According to HSE06 hybrid DFT, InYSc2N4 (space group Pmm2) has a computed minimum direct band gap of 1.802 eV.

According to r²SCAN+D3(BJ), NaHZr2O5 (space group Cm) has a volume per atom of 12.7 Å³ per atom.

According to DFT (PBEsol), In4AuAg3N4I4 (space group C2) (remark: doubtful: the gap is so narrow that the bands may be crossed or inverted) has a computed minimum direct band gap of 0.419 eV.

According to DFT (PBE), AuNbCSn (space group P3m1) (pressure: 0.5 GPa) (remark: doubtful) has a volume per atom of 19.8 Å³ per atom.

At the rSCAN level, SbGa2As3 (space group P3m1) shows an electronic density of states near the Fermi level (within about 0.2 eV) of 0.263 states/eV per atom.

At the DFT (PBE) level, an isolated sheet of AsSbSeTe2 shows a mean nearest-neighbour (NN) spacing of 2.902 Å, a vertical height h between the lowest and highest atoms of 6.869 Å, a length of lattice vector a of 4.099 Å and an average distance from the As site to its 6 nearest neighbors of 2.863 Å.

According to DFT (PBE), ordered Ga0.75Al0.25As (space group P3m1) (pressure: 3 GPa) has a volumetric strain of -4.168 %.

According to r²SCAN+rVV10, PbSiP2 (space group P3m1) has an electron band mass of 0.32 m₀.